{"compound": "trigonal ordered NiSe0.5Te0.5", "space_group": "P-3m1, trigonal", "method": "PBE", "remark": "doubtful", "E_f [eV atom⁻¹]": -0.19}
{"compound": "rhombohedral NbRbN2", "space_group": "R-3m, rhombohedral", "method": "MS2", "remark": "doubtful: it includes the strain energy of another functional's geometry", "E_f [eV atom⁻¹]": -0.65}
{"compound": "monoclinic Lu2BiLaO6", "space_group": "Pm, monoclinic", "method": "PW91", "remark": "doubtful: it includes the strain energy of another functional's geometry", "E_f [eV atom⁻¹]": -2.89}
{"compound": "hexagonal TaZnLi2O4", "space_group": "P-6m2, hexagonal", "method": "PBE", "E_f [eV atom⁻¹]": -2.05}
{"compound": "trigonal Nb3CO2", "space_group": "P-3m1, trigonal", "method": "LDA", "remark": "doubtful: it includes the strain energy of another functional's geometry", "E_f [eV atom⁻¹]": -1.53}
{"compound": "tetragonal Al2Zn2Cs", "space_group": "I4/mmm, tetragonal", "method": "PBEsol", "E_f [eV atom⁻¹]": 0.23}
{"compound": "trigonal ordered Sc0.5Ga0.5N", "space_group": "P-3m1, trigonal", "method": "LDA", "remark": "doubtful: it includes the strain energy of another functional's geometry", "E_f [eV atom⁻¹]": -1.36}
{"compound": "rhombohedral ordered In0.5Ga0.5N", "space_group": "R-3m, rhombohedral", "method": "PET-OMat-S (machine-learned potential)", "E_f [eV atom⁻¹]": 0.16}